Calculations on a Ga atom (neighbours O at 1.84, 1.87 and 1.87 Å; H at 1.62 Å; nearest metal Ga at 2.78 Å; 1.62 Å from the defect) at an O vacancy holding one H (charge +1; as H on metal; the missing O was bonded to 1 In and 2 Ga; nearest metals Ga at 1.9 Å, Ga at 2.1 Å, In at 2.2 Å, Ga at 3.6 Å and Ga at 3.6 Å) in amorphous oxide of In and Ga in the atomic ratio 1:5 with DFT-r2SCAN (remark: not checked against measurements; a learned potential made the glass; without the cell's charged background, about 0.2 eV higher per unit of positive charge; with the core hole its sign may differ) yield an initial-state contribution to the Ga 1s binding energy shift from the average over Ga atoms in the defect-free film of 0.26 eV and an initial-state ΔBE(Ga 1s) vs. the same atom without the defect of 0.40 eV.
With r²SCAN on r²SCAN+rVV10 geometries, we obtain for one triplet O2 molecule in amorphous Hf2Si2O5N2 (at one cell's bottleneck, in a ring of 6 Si, 4 N and 2 O atoms, centred 2.14 Å from the nearest atom of the undisturbed glass, closest contact O to O 2.30 Å) (remark: not checked against measurements; a learned potential made the glass; the search can miss sites where the gas takes an electron or reacts; for the intact gas, which may also react with the glass) a permeation barrier (highest point on the lowest-barrier path through the glass, relative to the free gas) of 2.11 eV and an E$_{a}$ for diffusion (highest transition state on the easiest route through the glass vs. the most stable site) of 1.79 eV.
Calculations on an O atom (bonded to 2 In and 2 Zn; 3.50 Å from the defect) at an O vacancy holding one H (charge -1; as H on metal; the missing O was bonded to 3 In; nearest metals In at 2.1 Å, In at 2.6 Å, In at 2.6 Å, Ga at 2.6 Å and Ga at 3.1 Å) in amorphous In-Ga-Zn-O (In:Ga:Zn = 2:1:3) with LAK on r²SCAN geometries (remark: such values missed their lab check; a learned potential made the glass; the structure isn't a minimum in HSE06; it may ionize in a larger cell; metals trap two of the electrons, and in HSE06 such forms are almost never as stable as charge +1) yield a C_Q (e²qQ/h) of ¹⁷O of 1.53 MHz.
With r²SCAN+rVV10, we obtain for the reaction B2H6(g) → BH3* + BH3* (dissociative adsorption; the two halves go to neighbouring atoms of two dimers in one row) at whichever two nearby dimer atoms give the lowest path (bare Ge and bare Ge) on bare Ge(001)-2×1 surface (surface supercell of 2.56 nm²) (remark: this method missed its lab check on barriers) an E$_{a}$ (relative to an intermediate) of 1.14 eV, an E$_{TS}$ − E(separated reactants) of 0.48 eV, an activation energy of the reverse reaction of 0.52 eV and a ΔE‡_overall, largest rise from any state to a subsequent one of 1.14 eV.